Simulation summary

Compound & Space group & System & Method & Remark & Result \\
\hline
gas-phase ligand-exchange reaction Sc(CH3)2Cl + Al(CH3)3 → Sc(CH3)3 + Al(CH3)2Cl & - & - & ωB97M-V//ωB97X-D3(BJ) & not checked against measurements & ΔH_rxn at 298 K 64.5 kJ/mol; molar Gibbs energy change on reaction at 100 °C and a pressure of 1 bar 59.3 kJ/mol; molar Gibbs energy change on reaction at 200 °C and a pressure of 1 bar 57.8 kJ/mol; molar Gibbs energy change on reaction at 300 °C and a pressure of 1 bar 56.2 kJ/mol; molar Gibbs energy change on reaction at 400 °C and a pressure of 1 bar 54.5 kJ/mol \\
GeSe in non-crystalline form & - & reaction Ge-Se + HF → Ge-F + H-Se of one molecule with one Ge-Se bond, at one Ge–Se bond taken as typical, 2.4 Å long and at 96° to the leaving atom's other bond, attacked Ge coordinated to 2 Se and 2 Ge, leaving Se to 2 Ge & transition-state theory on r2SCAN+rVV10 & not checked against measurements; a learned potential made the glass; the attacked bond doesn't fully break; no tunnelling or back reaction & common logarithm of the preexponential factor A in s⁻¹ (T = 900 °C, zero-point contribution included) 13.2 \\
InGaZnO4 (R3m) with Br on 6.25% of the O sites (3.1×10²¹ cm⁻³) & - & crystal with Ga and Zn in separate layers, periodic array of neutral dopants, site beside 1 Ga and 3 Zn, at the undoped r2SCAN lattice, site symmetry 3m, no spin-orbit coupling & HSE06 on r2SCAN geometries & this method missed its lab check; the structure may be peculiar to so small a cell & optical effective mass for E ∥ c (pure host, rigid bands, equal electron count) 1.05 mₑ; m*_opt ⊥ c (undoped host, rigid bands, same n) 0.532 mₑ \\
C-doped cubic BN (F-43m) with 3.12% of the N sites substituted (2.7×10²¹ cm⁻³) & - & ordered neutral dopants, r2SCAN lattice parameters of the pristine host, site symmetry -43m & r2SCAN & not checked against measurements; another form is close in energy, and other methods may prefer it & mean bond distance between the carbon atom and its first neighbours 1.569 Å; off-centre displacement of carbon 0.00 Å; mean NN distance d_NN of the replaced atom (undoped host) 1.563 Å; mean linear strain ε_lin if the fixed-cell constraint were released 0.168 %; solute lattice expansion coefficient (linear strain per solute number density) 0.63 Å³; calculated band gap change due to dopant-induced lattice strain alone -0.007 eV \\
interstitial H near the interface of amorphous SiO2 on β-Ga2O3(010) & - & 5.3 Å into the β-Ga2O3 from interface 2, bonded to 1 O at charge +1, bonded to 1 O at charge -1 & HISS & one site in one model; the H stays a proton, with its electrons on the stack's own atoms; the same calculation in HSE06 missed its lab check & Fermi-level position of the +1/-1 charge-state crossover above the β-Ga2O3 VBM 4.91 eV \\
CuAu-ordered Ga0.5Al0.5As & - & Ga-site Ir, chemically ordered alloy & DD-RSH-CAM & a charge may not be stable & maximum stable charge state, q_max 2 e; lowest charge state that is stable -2 e \\
clean InP(110) surface & - & reaction SbH3(g) → SbH2* + H* (dissociative adsorption; SbH2 goes to the In atom and H to the P atom) at two bonded surface atoms (bare In and bare P), lateral cell size 1.47 nm² & RPBE//r2SCAN+rVV10 & r2SCAN+rVV10 missed its lab check on barriers & E_act (adsorbed reactants → TS) 0.91 eV; ΔE‡ relative to separated reactants 0.84 eV; activation barrier for the reverse reaction 1.45 eV \\
hydroxylated wurtzite ZnO(10-10), with 3.0 terminal OH, 3.0 bridging OH and 3.0 H2O per nm² & - & reaction O-H* + Si2Cl6 → O-Si(SiCl3)Cl2* + HCl (first ligand exchange; SiCl3 = trichlorosilyl), 1.34 nm² cell & ωB97M-V//r2SCAN+rVV10 & not checked against measurements; that state lies past the path's highest saddle & pre-reaction adsorption energy, negative when bound -1.16 eV \\
the reaction C2H2* → 2 CH* on Si-terminated HfSi(210) (axes b < c < a) & - & - & rev-vdW-DF2 & this method missed its lab check & reaction barrier measured from the adsorbed reactant 1.28 eV; E_TS − E(gas-phase reactant) -1.13 eV \\
zinc-blende GaAs & F-43m & interstitial Rh atom, total magnetic moment 2 μB for q = +1 and 1 μB for q = 0 & HSE06 & such values missed their lab check & emission FWHM at 0 K for electron capture in charge state +1 0.08 eV; PL FWHM (0 K, hole capture, initial charge 0) 0.13 eV \\
diamond(111), with one H on each top C atom, after replacing 9.1 H per nm² by F & - & removal of one surface atom as CF2(g), A = 0.88 nm² per surface cell & HSE06//r2SCAN+rVV10 & not checked against measurements; an upper bound & ΔE_rem (minimum over sites found, any ligands supplied by the surface) 8.86 eV \\
HfO2 & Pca21 & Al on Hf's site, net spin 2 μB at charge +1 and 1 μB at charge 0 & HSE06 & the same atoms are lower as another defect; such values missed their lab check & effective phonon frequency ħΩ for charge state +1 in the +1/0 configuration coordinate diagram 28 meV; reorganisation energy λ for q = 0, starting at the q = +1 equilibrium geometry 1.32 eV; Huang-Rhys parameter for charge state 0, from the relaxed geometry of charge state +1 36; effective phonon frequency ħΩ for charge state 0 in the +1/0 configuration coordinate diagram 31 meV; emission FWHM at 0 K for electron capture in charge state +1 0.55 eV \\
β-Si3N4(0001) with 6.0 NH2 and 6.0 NH per nm², after adding 5.3 HCl per nm² & - & one impact of a neutral 25 eV Ar atom, incident along the normal, on a line that passes 1.56 Å from Cl 2.5 Å above the top and 0.60 Å from H 0.7 Å above the top, slab at 0 K, depths below the host's highest atom, negative above it & r2SCAN molecular dynamics & one trajectory, not a mean & instantaneous depth of the bombarding particle 426.2 fs into the trajectory -5.20 Å \\
non-crystalline Ga-Zn oxide of metal composition Ga:Zn = 5:1 & - & Ga atom (neighbours O at 1.87, 1.92 and 1.93 Å; H at 1.56 Å; nearest metal Ga at 3.04 Å; 1.56 Å from the defect) at an O vacancy with one H 2.9 Å away (charge -1; as H on metal; the missing O was bonded to 3 Ga; the metals nearest to the vacant site are Ga at 1.6 Å, Ga at 1.6 Å, Ga at 2.1 Å, Ga at 3.4 Å and Ga at 3.4 Å) & LAK ΔSCF on r2SCAN geometries & not checked against measurements; a learned potential made the glass; metals trap two of the electrons; without the cell's charged background, about 0.2 eV higher per unit of positive charge & Ga 2p chemical shift in binding energy, referenced to the average of all Ga sites in the defect-free film -0.23 eV \\
SiO2(101) (α-cristobalite, single SiOH: 4.9 nm⁻²) & - & C atom (in C9H22O4V; bonded to 3 H and C; one of 6 alike) of the adsorbed product of the step O-H* + VO(OiPr)3 → O-V(OH)(OiPr)3*, adsorbed at a surface density of 0.61 × 10¹⁴ per cm² & PBEsol ΔSCF on r2SCAN+rVV10 geometries & its lab check passed, but had no case like this; the product may have lower forms & C 1s BE (vs. E_vac of the adsorbate-free surface, one-point calibration to experiment) 290.33 eV \\
ZrSiO4 & I41/amd & In on Si's site, in the growth that favours it most, with chemical potentials relative to the elements of -2.98 eV for In and -7.11 eV for Si & r2SCAN with HSE06 band edges & not converged with the cell's size; not checked against measurements & ΔH_f (E_F = E_VBM + E_g/2) 2.55 eV \\